DFT results

| Compound | System | Theory | Result |
|---|---|---|---|
| 2-atom aluminum cluster supported on monolayer SnS2 in the 1T phase | most stable of the structures adsorbed flat | r2SCAN+rVV10 | shortest Al-Al bond length in the cluster 2.70 angstrom; min. distance to a surface sulfur atom 2.33 angstrom; Σq_Bader over the cluster atoms 2.47 e; μ_spin(cluster), Hirshfeld 0.0 μ_B; cluster–support adhesion energy, E_adh (gas-phase cluster fixed in the adsorbed geometry as reference, positive for binding) 3.39 eV |
| a 6-atom Al cluster on monolayer MoSe2 | lowest heaped or upright form | r2SCAN+rVV10 | shortest Al-Al bond length in the cluster 2.55 angstrom; min. distance to a surface selenium atom 2.76 angstrom; Σq_Bader over the cluster atoms 1.17 e; μ_spin(cluster), Hirshfeld 0.0 μ_B; cluster–support adhesion energy, E_adh (gas-phase cluster fixed in the adsorbed geometry as reference, positive for binding) 1.84 eV |